[DFT (r2SCAN)] U2Cu3Al in P63/mmc, no spin: mean atomic volume = 16.2 Å3/atom
[r2SCAN+U] MgNiF6 in R-3: mean atomic volume = 11.0 Å3/atom
[DFT (r2SCAN)] LiLuSiO4 (lithium lutetium silicate) in I-4: theoretical E_g^dir = 6.02 eV
[DFT (r2SCAN)] Ti5Ir3C in P6_3/mcm: mean atomic volume = 14.3 Å3/atom
[DFT (PBE)] U2BeB in Cm: net spin moment = 0.00 μ_B/atom
[DFT (r2SCAN)] Ta3NbCoOs3 in R-3m: ΔH_f = -0.27 eV/atom
[r2SCAN+U] LiFePO5 in C2/m: mean atomic volume = 18.4 Å3/atom
[DFT (PBE)] RhP3 in Im-3: net spin moment = 0.00 μ_B/atom
[DFT (r2SCAN)] MgNi3O4 in Pm-3m: net spin moment = 0.00 μ_B/atom
[DFT (PBE)] Sr3GaN3 in P6_3/m: ΔH_f = -0.62 eV/atom
[DFT (r2SCAN)] IrF7 (iridium heptafluoride) in Aea2: ΔH_f = -1.36 eV/atom
[the learned potential PET-MAD, at its own relaxed structure and not DFT's] PNS in Pca21: mean atomic volume of the MLFF-optimized structure = 16.33 Å3/atom, formation energy ΔE_f with structures relaxed and evaluated by a machine-learned interatomic potential = -0.225 eV/atom, machine-learned force field energy above the hull of competing phases at MLFF-optimised geometries = 93 meV per atom